DFT results

Ti6CoAs4 (C2/m) was studied in DFT-PBE, where its volume per atom equals 15.7 A^3/atom.